First-principles data

Formula  Symmetry  System  Functional  Remark  Average of the two in-plane principal stresses (tension taken as positive) [GPa]
orthorhombic copper(I) dicyanamide  Pnma  +2% biaxial strain parallel to (001), zero out-of-plane strain  SevenNet-0 (machine-learned potential)  doubtful: it relaxed to a cell whose proportions differ from the given one's by over 8%  0.724
Ti4NbCo5  P4/mmm  -1.6% biaxial strain in the (100) plane  DFT (PBEsol)  -  -3.353